Calculated properties

When initially bare Si0.5Ge0.5(100), with buckled dimers (p(2×2)), after adsorbing 6.5 HF per nm² (1.23 nm² surface cell) is calculated with r2SCAN+rVV10 (remark: a rebuilt layer, which a real surface needn't reach; from a provisional projection; one random arrangement of the alloy), the mean ICOHP of the intact back bonds to Ge, Si before the modification (surface Ge bonded to 1 H of the added atoms) is -4.75 eV and the mean ICOHP of the intact back bonds to Ge, Si after the modification (surface Ge bonded to 1 H of the added atoms) is -5.33 eV.